RPBE//rev-vdW-DF2 run on SiH2CH3 adsorbed on a silicon-terminated NbSi2(10-12) slab precovered with 5.2 iodine atoms per nm², surface cell area 1.53 nm² (remark: the same calculation in rev-vdW-DF2 missed its lab check on clean surfaces; the layer rearranges into a higher form than its reference, and a lower one may exist) finished: ΔE_form with CH4, SiH4 and H2 gases as the energy reference = 0.47 eV, weakening of adsorption relative to the clean surface (positive if weaker) = 0.55 eV